Simulation summary

HfZrO4 (P21), Re at the Hf position (Re_Hf), an ordered alloy / HSE06 hybrid DFT (remark: spin-orbit coupling matters here, and is left out; less sure for a partly filled d or f shell; the host's gap may be too narrow) / ε(0/−1) − E_v: 4.36 eV / E_c − ε(0/−1): 1.38 eV / ε(−1/−3) − E_v: 4.78 eV / E_c − ε(−1/−3): 0.95 eV
H-transfer step from adsorbed CH3CHCHC to the Rh(100) surface, CH3CHCHC* → CH3CCHC* + H* / rev-vdW-DF2 (remark: not checked against measurements) / surface reaction energy ΔE, each adsorbate in its own cell: 0.12 eV
NH2NH adsorbate on Mo(110) precovered with acetylacetonate (acac) at an areal density of 2.3 nm⁻², 1.75 nm² cell, acac: acetylacetonate / rev-vdW-DF2 (remark: this method missed its lab check on clean surfaces; the layer has a lower arrangement that the search missed; the clean surface's cell may differ in width) / E_ads − E_ads(clean surface), positive if weaker: 0.42 eV
(111) face of bare iridium, ordered monolayer of the thiol C6H5F9S (R-SH → RS* + ½ H2, R = 1H,1H,2H,2H-perfluorohexyl), 3.14 molecules per nm², 2 per cell / BEEF-vdW on rev-vdW-DF2 geometries (remark: not checked against measurements; a thicker slab probably binds a little more strongly) / average reaction energy per adsorbate (uncoated surface and gas as reference, negative = favourable): -1.80 eV
Si dangling bond backed by two O and one Si near the SiO2/Si(111) interface, 1.4 Å into the amorphous SiO2 from interface 1, total charge -1, reaction: Si-H + H in a bond of the channel → bare Si + H2 / HSE06 + transition-state theory with a kT/h prefactor (remark: one path at one site in one model; the bonds that change differ from those named; a lower spin state wasn't relaxed; this method missed its lab check) / log10 of the zero-point-energy-corrected forward reaction frequency in Hz (s⁻¹) at 125 °C: -7.5 / log10 of the zero-point-energy-corrected forward reaction frequency in Hz (s⁻¹) at 400 °C: 1.0 / log10 k_−1 (k_−1 in s⁻¹, reverse step, ZPE-corrected) at 125 °C: 9.1 / log10 k_−1 (k_−1 in s⁻¹, reverse step, ZPE-corrected) at 400 °C: 10.9
bare, unpassivated (100) TiN, Si atom (in Cl3Si; bonded to 3 Cl, and to Ti of the surface; one of 2 alike) of the adsorbed product of the step Si2Cl6 → SiCl3* + SiCl3* (SiCl3 = trichlorosilyl), coverage 0.86 per nm² / PBEsol ΔSCF on r2SCAN+rVV10 geometries (remark: not checked against measurements; the product may have lower forms) / Si 2p3/2 binding energy shift with respect to Si bound to 3 Cl and another Si in gaseous Si2Cl6 (adsorbate-free surface's work function added): -4.29 eV
hexagonal Ti (P63/mmc), Ca replacing Ti at the I_2 fault, (0001) plane, / RPBE on r2SCAN geometries (remark: not checked against measurements) / segregation energy at the site closest to the fault plane (negative = bound): -0.150 eV
bare C54-TiSi2(001), C atom (bonded to 3 H and C, and to Ti of the surface) of intact adsorbed SiH3(NiPr2), coverage 0.64 per nm² / PBEsol ΔSCF on r2SCAN+rVV10 geometries (remark: its lab check passed, but had no case like this; the thin slab distorts; the surface is metastable, as it has a lower form; a bond of the surface opens) / BE(C 1s) relative to the Fermi edge with single-line experimental calibration: 285.02 eV